Simulation summary

formula; space group; theory; heat of formation [eV atom⁻¹]; experiment
Mg4Rh7As6; Im-3m; r2SCAN; -0.70; -
lead tin telluride (Pb3SnTe4); P4/mmm, No. 123; r2SCAN+rVV10; -0.43; -
lead dysprosium telluride (PbDy2Te4); P2/m, No. 10; r2SCAN; -1.32; -
ullmannite-type IrSbSe; -; r2SCAN+rVV10; -0.55; -
GaSnBi intermetallic; Pnma, No. 62; r2SCAN+rVV10; 0.16; -
HfLaSbO6; P312, No. 149; r2SCANh; -2.97; -
monoclinic hafnium molybdate; C2/c, No. 15; r2SCAN+rVV10; -2.58; -
Cr2YAsO8; Cm, No. 8; r2SCAN+U; -2.10; -
TiRh3; Pm-3m; r2SCAN; -0.67; -
SrYAgS3; C2/m; r2SCAN+rVV10; -1.89; -
lithium orthoarsenate (Li3AsO4); Pmn2_1, No. 31; HSE06; -2.00; formation enthalpy -1702.4 kJ/mol (298 K)
indium selenide (In2Se5); C2/m, No. 12; r2SCAN+rVV10; -0.43; -
A15 GaNb3; -; r2SCAN; -0.24; -
Zr2CN; R-3m, No. 166; optB86b-vdW; -1.51; -
NdMgCu4 intermetallic; F-43m, No. 216; r2SCAN; -0.18; -
Nb3W5 intermetallic; Im-3m, No. 229; r2SCAN; -0.05; -
zirconium tantalum germanide (Zr2TaGe2); P4/mbm, No. 127; r2SCAN; -0.79; -
Ca2NiRhSn2; Pmc21; r2SCAN; -0.61; -
potassium copper zirconium telluride (KCuZrTe3); P2_1/m, No. 11; r2SCAN; -0.96; -
Ti2CAs; P6_3/mmc, No. 194; r2SCAN; -1.01; -
GaSr2GeN; P2_1/m, No. 11; r2SCAN+rVV10; -0.84; -
La6BO6N3; Cmc21; r2SCAN; -2.91; -
MgPd2 intermetallic; Cmcm, No. 63; r2SCAN+rVV10; -0.53; -
SrAg5 intermetallic; P6/mmm, No. 191; r2SCAN; -0.18; -
β-Ga2O3; C2/m; r2SCANh; -2.11; formation enthalpy -1083.3 kJ/mol (298 K)
GaCuTeSe; I2_12_12_1, No. 24; r2SCAN; -0.44; -
AlGeO3; C2/m, No. 12; r2SCAN; -2.47; -
scandium nickel phosphide (ScNi4P3); Pnma, No. 62; r2SCAN; -0.85; -
potassium beryllium tin telluride (K2BeSnTe4); I-42m, No. 121; PBE0; -0.70; -
lanthanum zinc carbide (LaZnC); C2/m, No. 12; r2SCAN; -0.33; -
V5Ge3B; P6_3/mcm, No. 193; r2SCAN; -0.50; -
Ti4VGe3; I4/mcm; r2SCAN; -0.69; -